r²SCAN+rVV10 run on Hf0.75Zr0.25O2 (polar orthorhombic Pca2₁) doped with Al on 12.5% of the cation sublattice and charge-balanced by vacancies on 3.12% of O sites, fully relaxed Hf21Zr7Al4O62 supercell, one special quasi-random structure finished: ρ = 8.628 g/cm^3, effective polar vibrational mode frequency = 283 1/cm
ωB97M-V//ωB97X-D3(BJ) run on gas-phase dissociative ionization e⁻ + GeF4(NMe3) → GeF3(NMe3)⁺ + F + 2 e⁻ (remark: not checked against measurements) finished: reaction threshold energy from thermochemistry at 0 K = 11.58 eV